Simulation summary

Nb2SiTe4 in P21/c, no spin
functional: r²SCAN+rVV10
G: 25.4 GPa
E: 62.8 GPa

KVWO6 in Cc
functional: r²SCAN
calculated minimum direct band gap: 2.79 eV

Ni2PdO4 in Cmmm
functional: r²SCAN+U
net magnetic moment μ: 0.0 μB per atom

MgAl6SnSb8 in P-42m
functional: a learned potential, Reuss's bound at 300 K, on a structure that the potential relaxed and DFT didn't
Reuss-averaged bulk modulus BR at 300 K (ML potential): 53.6 GPa